Simulation summary

strontium digallide (P6/mmm), uniaxial strain ∥ [11̄00]: +0.8% by r²SCAN -> atomic volume 26.0 Å³ per atom
Pt₆InAs (P4/mmm) by TPSS -> DOS within ~0.2 eV of E_F 0.677 states/eV per atom
Ga₂TeSe, 2D sheet by r²SCAN -> lowest optical phonon frequency at Γ (imaginary shown as negative) 51.79 cm^-1
Au₄NiAgSn₆ (P3m1) by GGA-PBEsol -> density ρ 10.78 g/cm3, ⟨d_NN⟩ 2.733 angstrom, a-axis length 4.242 angstrom, unit cell dimension c 16.48 angstrom, mean distance d_avg of the 8 nearest atoms from the Ni site 2.645 angstrom